Computed values

Compound	Space group	System	Functional	Strain energy E_s [meV per atom]	Mean in-plane stress σ_∥ (positive = tensile) [GPa]
GaAl3N2As2	Cm	-1% biaxial strain in the (010) plane	r²SCAN	2.078	-2.088